Computed values

Zn2BeO3 in Imm2 was studied in DFT-r2SCAN, where its elastic constant (C11) equals 246 GPa, its elastic constant (C12) equals 75.3 GPa, its elastic constant (C13) equals 131 GPa, its elastic constant (C22) equals 310 GPa, its elastic constant (C23) equals 158 GPa and its elastic constant (C33) equals 236 GPa.
the Sc-In compound Sc7In3 in #71 was studied in DFT-r2SCAN, where its elastic constant (C44) equals 29.7 GPa, its elastic constant (C55) equals 46.4 GPa and its elastic constant (C66) equals 48.6 GPa.
Sc2ZrFeCu2Al3 in Amm2 was studied in DFT-r2SCAN, where its elastic constant (C11) equals 158 GPa, its elastic constant (C12) equals 83.5 GPa, its elastic constant (C13) equals 84.1 GPa, its elastic constant (C22) equals 156 GPa, its elastic constant (C23) equals 80.0 GPa and its elastic constant (C33) equals 159 GPa.
Y6SbS5 in #12 was studied in DFT-r2SCAN, where its elastic constant (C44) equals 71.2 GPa, its elastic constant (C55) equals 72.5 GPa, its elastic constant (C66) equals 50.7 GPa, its elastic constant (C15) equals -29.9 GPa, its elastic constant (C25) equals 29.6 GPa and its elastic constant (C35) equals 0.3 GPa.
Within r2SCAN+rVV10, Ba3Zr2S6 in R-3c is found to have an elastic constant (C11) of 101 GPa, an elastic constant (C12) of 38.5 GPa, an elastic constant (C13) of 35.1 GPa, an elastic constant (C33) of 131 GPa, an elastic constant (C44) of 34.8 GPa and an elastic constant (C14) of 3.1 GPa.
K6Si2O7 in #14 was studied in DFT-r2SCAN, where its elastic constant (C44) equals 28.2 GPa, its elastic constant (C55) equals 23.1 GPa, its elastic constant (C66) equals 25.0 GPa, its elastic constant (C15) equals 0.3 GPa, its elastic constant (C25) equals 2.9 GPa and its elastic constant (C35) equals -0.3 GPa.
Within DFT-r2SCAN, aluminum titanium sulfide (AlTi4S8) in #216 is found to have an elastic constant (C11) of 112 GPa, an elastic constant (C12) of 49.9 GPa and an elastic constant (C44) of 43.9 GPa.
the Mg-Ru-Pd-Sn compound Mg3RuPd2Sn3 in #189 was studied in DFT-r2SCAN, where its elastic constant (C11) equals 169 GPa, its elastic constant (C12) equals 95.9 GPa, its elastic constant (C13) equals 73.6 GPa, its elastic constant (C33) equals 106 GPa and its elastic constant (C44) equals 39.3 GPa.